First-principles data

Crystal	Space group	Method	Result
La12Co6Au	Im-3	r²SCAN	electrons per atom (filled shells, La 5d) 2.3; band centre from the Fermi level (filled shells, La 5d) -1.50 eV; electrons per atom (filled shells, La 4f) 0.2; band centre from the Fermi level (filled shells, La 4f) -1.21 eV; electrons per atom (filled shells, Co 3d) 7.9; band centre from the Fermi level (filled shells, Co 3d) -1.72 eV
Ca4NiCo3Si8O24	P1	r²SCAN+U	electrons per atom (filled shells, Ni 3d) 8.2; band centre from the valence band top (filled shells, Ni 3d) -2.73 eV; electrons per atom (filled shells, Co 3d) 7.2; band centre from the valence band top (filled shells, Co 3d) -2.30 eV; electrons per atom (filled shells, Si 3p) 0.9; band centre from the valence band top (filled shells, Si 3p) -5.64 eV